HfMoS4 (P-6m2); vdW-DF2 (remark: doubtful); electronic density of states near the Fermi level (within about 0.2 eV) 0.136 states/eV per atom
potassium silver fluoride KAgF<sub>3</sub> (#140); PBE; electronic density of states near the Fermi level (within about 0.2 eV) 0.249 states/eV per atom